crystal  symmetry  functional  mean atomic volume [Å³/atom]
Li$_4$Sc$_3$GaS$_8$  R$\bar{3}$m  r2SCAN  17.6
Na4PrEr3S8  R-3m  r2SCAN  22.8